Calculated properties

Q: What does HSEsol give for a (100) slab of SrRu₂SiP in I4mm (4.1 Å slab)?
A: The N(E) within ~0.2 eV of E_F is 0.434 states/eV per atom.

Q: What does MGGAC give for Cs₂SnPbSe₆ in P1?
A: The hole conductivity effective mass (directional harmonic mean) is 1.918 m0.